At the OFR2 level, Pb_{Ba} in BaHgSnS4 (Ama2) (site fraction 1/4) (remark: doubtful: it includes the strain energy of another functional's geometry) shows a substitutional energy of 4.0 eV.
According to HSE06+BSE, Zn2HfSiO6 (R3) has a 589 nm refractive index with excitonic contributions included of 2.088.
At the LDA level, Pb_{Mg} in MgIn2 (I4/mmm) (site fraction 1/9) shows a density of states N(E) averaged over approximately E_F ± 0.4 eV of 0.431 states/eV per atom.
At the r2SCAN level, Be_{Si} (site 2 of 4) in SiO2 (P1) (site fraction 1/8) shows a reflectivity at 589 nm of 2.627 %, a refractive index at 589 nm of 1.298, an optical extinction coefficient at a wavelength of 589 nm of 0.227, a refractive index at 193 nm of 1.479 and an optical extinction coefficient at a wavelength of 193 nm of 0.015.
According to r2SCAN+D3(BJ), neutral Vac_{Y} in Na2YScSe4 (P2/m) (32-site supercell) (remark: doubtful: the moment doesn't fit the electron count, so bands are partly filled on this k-mesh) has a net spin magnetization integrated over the cell of 2.667 μ_B and a largest single-site spin moment (m_max) of 0.386 μ_B.
At the r2SCAN level, Na substituting for Ti in δ′-Ti2N (I41/amd) (1 in 20) shows a cell length a of 4.144 angstrom, a unit cell dimension c of 8.894 angstrom, an average bond length at the dopant site (3 nearest neighbors) of 2.238 angstrom and an atomic volume change ΔΩ/Ω_0 of 1.236 %.
At the r2SCAN level, RuAs3 (001) (P-1) (slab thickness = 19.3 Å) shows a calculated bandgap energy of 0.0 eV.
At the LDA level, Ta6W5Ru (Immm) shows a density of states N(E) averaged over approximately E_F ± 0.4 eV of 0.547 states/eV per atom.
At the N12-SX level, BaAgBi (P-6m2) shows a density of states N(E) averaged over approximately E_F ± 0.2 eV of 0.025 states/eV per atom.
At the HSEsol level, GaAl2As3 (100) (Cmc2_1) (slab thickness = 12.0 Å) shows an electron affinity (EA) of 3.8 eV.
According to r2SCAN, Ti substituting for Sb in KSbO3 (Fd-3m) (1 in 8) has a net spin magnetization integrated over the cell of 0.999 μ_B and a largest single-site spin moment (m_max) of 0.128 μ_B.
At the PBEsol level, F substituting for O in Ba2Mn2As2O (C2/m) (1 in 4) (remark: doubtful) shows a net spin magnetization integrated over the cell of 0.003 μ_B and a largest single-site spin moment (m_max) of 3.414 μ_B.
At the r2SCAN level, Cu_{Sn} in 4H-SnS2 (P6_3mc) (site fraction 1/8) (remark: doubtful: it includes the strain energy of another functional's geometry) shows a substitutional energy of 2.7 eV.
At the vdW-DF2 level, Fe4CoAl2 (0001) (R-3m) (slab thickness = 17.3 Å) shows a density of states N(E) averaged over approximately E_F ± 0.2 eV of 0.944 states/eV per atom, a spin polarisation in the vicinity of the Fermi level of -20.64 % and a largest single-site spin moment (m_max) of 2.583 μ_B.
According to PBEsol+SOC, RhNi3 (Pm-3m) has a density of states N(E) averaged over approximately E_F ± 0.2 eV of 1.721 states/eV per atom, a largest single-site spin moment (m_max) of 0.645 μ_B and a maximum absolute local orbital moment of 0.050 μ_B.
According to PBEsol, a slab model of the (100) surface of TiRhSi (roughly 12 Å in thickness, outermost Ti sites occupied by Ta) has a mean distance to the closest neighbouring atom of 2.432 angstrom, a height difference Δz between the highest and lowest atoms of 11.27 angstrom and a shortest interatomic distance between a substituted site and the remainder of the film of 2.561 angstrom.